Computed values

Formula  Space group  Functional  Length of lattice vector a [Å]  Cell parameter along the b axis [Å]  Cell parameter along the c axis [Å]  β angle of the conventional unit cell [°]
Na3LiV8O16  Pm  PBE+U  9.150  3.032  10.69  90.10